First-principles data

With HSE06-D3(BJ)//r2SCAN+rVV10, we obtain for the reaction Zr* + 4 F* + HCOOH(g) → Zr vacancy + ZrF3(HCOO)(g) + HF(g) at a top Zr atom (originally bonded to already come out onto the surface, 6.4 Å from its site, and has 6 F) on fluorinated monoclinic ZrO2(-111), with 18.0 F per nm² (in a rebuilt form of the surface, 1.33 nm² cell) (remark: r2SCAN+rVV10 missed its lab check on which materials etch; the surface has many rebuilt forms, and lower ones may exist; the surface is metastable, as it has a lower form) an overall reaction energy per atom removed of 2.69 eV.
With r2SCAN+rVV10, we obtain for the reaction Mg* + NbF5(g) → [1 Nb in Mg's place, with 3 F adsorbed]* + MgF2(g) at a top Mg atom (originally bonded to 5 O) on MgO(100) at zero adsorbate coverage (surface area of 1.41 nm² per cell) (remark: not checked against measurements) a ΔE of the conversion reaction of 0.21 eV.
Calculations on the reaction Si-H + NH3 → Si-NH2 + H2 of one molecule with one Si-H bond in hydrogenated amorphous silicon carbon nitride (SiCN:H) with 21 at.% H (model composition Si₄₆N₃₂C₂₆H₂₈) (scission of one typical 1.47 Å bond, first shell of attacked Si: 1 H + 2 N + 1 C, of departing H: 1 Si) with r2SCAN+rVV10 (remark: this method missed its lab check on reaction energies; the glass is a bond-switching model; this glass's gap and easiest reactions may be those of defects) yield a Gibbs free energy of reaction at 25 °C with the byproduct released to the gas phase and each gas at 1 bar of 0.07 eV, a Gibbs free energy of reaction at 400 °C with the byproduct released to the gas phase and each gas at 1 bar of 0.22 eV and a Gibbs free energy of reaction at 900 °C with the byproduct released to the gas phase and each gas at 1 bar of 0.37 eV.
With transition-state theory on ωB97M-V//r2SCAN+rVV10, we obtain for tetrakis(dimethylamido)hafnium adsorbed on a full inhibitor layer of HCOOH (bound by HCOOH + NH2* → CHO2* + NH3; 4.3 per nm²), less one molecule per cell, on NH₂/NH-terminated amorphous Si₃N₄ (4.3 NH₂/nm², 4.3 NH/nm²) (A = 1.16 nm² per cell) (remark: not checked against measurements; one patch of a glass that a learned potential made; the slab has a lower form; with estimated vibrations) an Arrhenius activation energy Ea,des for desorption of the intact molecule, T = 250 °C of 1.17 eV, a base-10 logarithm of the rate constant for desorption of the intact molecule in s⁻¹ at 150 °C of 8.8 and a base-10 logarithm of the rate constant for desorption of the intact molecule in s⁻¹ at 250 °C of 11.5.
Calculations on SiH₂Br(a) → SiHBr(a) + H(a) on the Si-terminated (101̄2) face of TaSi₂ with optB88-vdW//rev-vdW-DF2 (remark: the same calculation in rev-vdW-DF2 missed its lab check; further bonds break past the saddle) yield an activation energy (Ea) relative to the adsorbed reactant state of 0.06 eV.
With optB88-vdW//rev-vdW-DF2, we obtain for adsorbed SiCl(CH₃)₃ on Cu(111) (remark: the same calculation in rev-vdW-DF2 missed its lab check) an adsorption energy E_ads (negative = bound) of -0.56 eV and a reaction energy of formation from gaseous CH₄, SiH₄, HCl and H₂ of -0.94 eV.
Calculations on the reaction SiCl2N(C(CH3)(NCH3))(CH3)* → SiClN(C(CH3)(NCH3))(CH3)* + Cl* on Sc/Si-terminated ScSi(010) (axes c < a < b) with rev-vdW-DF2 (remark: this method missed its lab check) yield an activation energy (Ea) relative to the adsorbed reactant state of 0.15 eV.
Calculations on e + BrF → Br+ + F- + e (ion-pair production, gas phase) with B2GP-PLYP-D3(BJ)//ωB97X-D3(BJ) (remark: not checked against measurements) yield a thermodynamic energy threshold E_thr at 0 K of 10.71 eV.
Calculations on the reaction OH* + Hacac → acac* + H2O (Hacac = acetylacetone (enol)) on model of the native oxide film on cobalt, wurtzite CoO(0001) with bridging OH at a surface density of 5.7 nm⁻² (1.40 nm² supercell, gas pressure 10 Pa) with transition-state theory on rev-vdW-DF2//r2SCAN+rVV10 (remark: not checked against measurements; this method nearly closes the oxide's gap) yield an Ea,des of the gaseous product at 250 °C (Arrhenius) of 0.46 eV and a common logarithm of k_des in s⁻¹ for the volatile product at 250 °C of 11.6.
Calculations on an In atom (bonded to 6 O at 2.10 to 2.31 Å) in amorphous In-Ga-Zn oxide (In:Ga:Zn = 3:1:1) (defect-free, quenched sample 1) with HSE06 on r2SCAN geometries (remark: such values missed their lab check, which had only other elements; a learned potential made the glass; the sign means little, as η is near 1) yield a ¹¹⁵In quadrupolar coupling constant C_Q of -160 MHz.
Calculations on W(NtBu)2(NMe2)2 adsorbed on a free monolayer of h-BN (not dissociated, surface concentration 0.74E14 cm-2) with r2SCAN+rVV10 yield a d_min(H_ads···B_surf), nonbonded of 2.72 Å.
Calculations on AlH₂(acac) on IrAl(110) terminated by both Al and Ir (acac: acetylacetonate) with rev-vdW-DF2 (remark: this method missed its lab check on binding energies; a bond is so stretched that an adsorbate may be little more than its pieces) yield a ΔG_ads (harmonic approximation, 200 °C, 10 Pa) of -2.29 eV, a ΔG_ads (harmonic approximation, 300 °C, 10 Pa) of -2.02 eV and a ΔG_ads (harmonic approximation, 400 °C, 10 Pa) of -1.74 eV.